First-principles data

- CsCl-type ruthenium monoaluminide, S incorporated on the Al sublattice: r2SCAN (remark: not checked against measurements) Ω$_{rel}$ -2.2 Å³, slope of the defect formation energy versus biaxial strain in the (001) plane (tensile positive) 33 meV/%, ∂E$_{form}$/∂ε for [100] uniaxial loading with free lateral relaxation, tensile strain positive 11 meV/%
- wurtzite-type AlN with zinc substituted on 8.33% and titanium on 8.33% of the cation sites, (0001) film, +2% biaxial strain, one Al$_{40}$Zn$_{4}$Ti$_{4}$N$_{48}$ SQS: LDA (remark: not checked against measurements) lattice parameter a 3.182 Å, lattice parameter c 4.870 Å
- free-standing (101) slab of polar orthorhombic (Pca21) ZrO$_{2}$ with 8 cation layers, polar along c, added Cl⁻/H⁺ ion pairs at 1 per 37 Å² cell, anion on the positive face and cation on the negative: one-shot HSE06 on r2SCAN+rVV10 orbitals and geometries (remark: not checked against measurements; sensitive to the arrangement of H) change in ionization potential relative to the bare film (from the bulk VBM, averaged over both surfaces) -0.06 eV
- gaseous Hf(O)H⁺, triplet, rearranged, cation of: hydridooxohafnium: ωB97X-D3(BJ) harmonic frequency 1 of 4 (lowest to highest) 411 1/cm, harmonic frequency 2 of 4 (lowest to highest) 417 1/cm, harmonic frequency 3 of 4 (lowest to highest) 816 1/cm, harmonic frequency 4 of 4 (lowest to highest) 3906 1/cm